Calculated properties

| Formula | Case | Theory | Remark | Shortest bond length Sb-Si [Å] | Longest bond length Sb-Si [Å] | Bond length Sb-Bi [Å] | Height above the adsorbate-free surface's top heavy atom [Å] |
|---|---|---|---|---|---|---|---|
| hydroxylated α-cristobalite SiO<sub>2</sub>(101) (single silanols, 4.9 OH/nm²) | Sb atom (in C6H18BiClSbSi2; bonded to 2 Si and Bi) of the adsorbed product of the step O-BiCl2* + Sb(SiMe3)3 → O-BiCl(Sb(SiMe3)2)* + SiMe3Cl (earlier: BiCl3 binds at O-H and loses Cl as HCl), surface concentration Γ = 0.61 nm⁻² | r2SCAN+rVV10 | the product may have lower forms | 2.58 | 2.59 | 2.92 | 2.2 |